Calculated properties

Task: estimate the HSE06 (partly with r2SCAN force constants) + T-matrix and Boltzmann transport result for substitutional vanadium on the Si site in β-trisilicon tetranitride (P6₃/m, No. 176) (q = +1, n_def = 1 × 10²⁰ cm⁻³, no scattering by free carriers) (remark: the same calculation in r2SCAN missed its lab check on dopants that give free carriers; this method makes the pure crystal's conductivity far too high).
Answer: ⟨τph-def⁻¹⟩ at 2 THz (mass difference only) 0.091 ns⁻¹, ⟨τph-def⁻¹⟩ at 3 THz (mass difference only) 0.68 ns⁻¹, ⟨τph-def⁻¹⟩ at 4 THz (mass difference only) 1.9 ns⁻¹, ⟨τph-def⁻¹⟩ at 6 THz (mass difference only) 18 ns⁻¹, ⟨τph-def⁻¹⟩ at 8 THz (mass difference only) 34 ns⁻¹ and ⟨τph-def⁻¹⟩ at 12 THz (mass difference only) 28 ns⁻¹

Task: estimate the LC-ωPBE-D3(BJ)/SMD//B3LYP-D4 with no outer waters result for the aqueous conversion of [Ta(C2O4)2(OH)2(H2O)]⁻ (pentagonal bipyramidal, singlet, ligand bound by 4 carboxyl O) to [Ta(C2O4)2(OH)2]⁻ (octahedral, singlet, ligand bound by 4 carboxyl O) (balanced by liquid water; ligand, in any protonation state: oxalate) (remark: not checked against measurements).
Answer: standard Gibbs energy change at 25 °C -17.2 kJ mol⁻¹

Task: estimate the HSE06 result for near-interfacial oxygen vacancy in the SiO₂/GaN(11̄00) system (0.7 Å into the amorphous SiO2 from interface 1, total charge 0, reaction: the O vacancy + H2 → 2 H on its cations) (remark: one path at one site in one model; an end point may not be fully relaxed; the path dips below its start; the end differs between HSE06 and r2SCAN; not checked against measurements).
Answer: energy difference between final and initial states, E_f − Ei 0.66 eV

Q: What does PBEsol on HSE06 geometries give for substitutional N on the O site neighboring substitutional Zn on the In site in bixbyite diindium trioxide (charge +2, spin 1, on the In site with 6 O at a mean 2.19 Å, about C1 symmetry, nucleus: In with 5 O at 2.10 to 2.17 Å, 2.64 Å from the atom with the most spin) (remark: the isotropic part lacks core polarization)?
A: The Fermi contact hyperfine parameter a of ¹¹⁵In is 30.2 MHz and the axial hyperfine parameter b for indium-115 (with A∥ = a + 2b) is 5.78 MHz.

Q: What does r²SCAN give for an O atom (bonded to 3 In and 1 Zn; 3.67 Å from the defect) at an O vacancy (charge +2; the missing O was bonded to 3 In and 1 Ga; nearest metals In at 2.4 Å, In at 2.5 Å, Ga at 2.6 Å, In at 2.8 Å and Zn at 3.4 Å) in a-InGaZnO (In:Ga:Zn = 5:1:6) (remark: not checked against measurements; a learned potential made the glass; without the cell's charged background, about 0.2 eV higher per unit of positive charge; with the core hole its sign may differ)?
A: The initial-state O 1s core-level binding energy shift relative to the O average in the defect-free film is 0.46 eV and the initial-state O 1s core-level binding energy shift relative to the same atom in the defect-free structure is 0.15 eV.

Q: What does RPBE give for V_O near the SiO₂/4H-SiC interface, polar (0001) and (000-1) faces (5.2 Å into the amorphous SiO2 from interface 1, the Si face, (0001), of 4H-SiC against SiO2, total charge 0, reaction: Si-Si + a free H atom → Si• + H-Si, or a bridge of H) (remark: one path at one site in one model; not checked against measurements)?
A: The energy of the final state relative to the neutral site alone and an isolated H atom is -1.23 eV.

Q: What does PBEsol on HSE06 geometries give for substitutional Ir on the Al site in sapphire (aluminum(III) oxide) (charge -2, spin 1, about C3 symmetry, nucleus: Ir with 6 O at 2.13 to 2.32 Å, part of the defect and with the most spin) (remark: this charge is never the stable one)?
A: The ∫(ρ↑ − ρ↓) dV over the atom's Voronoi cell is 1.447 electrons.

Q: What does rev-vdW-DF2 give for the formation of solid tungsten from WCl₅(g) and 5/2 Al(CH₃)₃(g) with release of 5/2 Al(CH₃)Cl₂(g) and 5/2 C₂H₆(g) (remark: this method missed its lab check, putting depositions too far uphill)?
A: The reaction energy from total electronic energies is -6.37 eV, the free energy of reaction, ΔGr, at 200 °C and a partial pressure of 1 bar for each gas is -6.66 eV, the free energy of reaction, ΔGr, at 300 °C and a partial pressure of 1 bar for each gas is -6.75 eV and the free energy of reaction, ΔGr, at 400 °C and a partial pressure of 1 bar for each gas is -6.84 eV.

Q: What does r2SCAN+rVV10 give for the reaction SiH3CH3(g) → SiH2CH3* + H* (dissociative adsorption) at the two atoms of one dimer (bare Ge and bare Ge) on clean Ge(001)-(2×1) surface, εxx = εyy = −1.5% (cell cross-section 2.48 nm² parallel to the surface)?
A: The zero-point correction to Ea from the adsorbed state is -0.04 eV, the ZPE correction to the transition state energy, referenced to the separated reactants is -0.02 eV, the ΔE_ZPE of adsorption, prior to reaction is 0.02 eV and the ΔE_ZPE of the product state, referenced to the separated reactants is 0.02 eV.

Q: What does PBEsol give for He interstitial at the 1/2⟨111⟩ screw dislocation in columbium (Im3̄m, No. 229) (b = 1/2⟨111⟩, line direction ⟨111⟩, defect spacing of 8.5 Å along the line)?
A: The distance between He and its closest neighboring atom in the bulk is 1.99 Å and the q_Löwdin(He), bulk is 0.24 e.

Q: What does HSE06 on r2SCAN+rVV10 geometries give for polar orthorhombic ZrO₂ (space group 29) with cation-site La at 6.25% and compensating O vacancies on 1.56% of the O sublattice (film orientation (111), biaxial strain -1%, one Zr₃₀La₂O₆₃ SQS, switching path: uniform, via tetragonal) (remark: not checked against measurements)?
A: The barrier height for polarization switching is 45.6 meV per formula unit.

Q: What does r²SCAN give for substitutional nitrogen (N_O) near the interface in an amorphous HfO₂-on-InGa₃Zn₂O₈ stack, both layers amorphous (layer: amorphous HfO₂, distance from interface 1: 5.5 Å, bonded atoms: 4 Hf) (remark: one site in one model; one charge is only metastable; includes a wider rearrangement of the stack; the same calculation in HSE06 missed its lab check)?
A: The (+2/+1) charge transition level above the VBM of amorphous InGa₃Zn₂O₈ is 2.08 eV and the (+2/-1) charge transition level above the VBM of amorphous InGa₃Zn₂O₈ is 1.73 eV.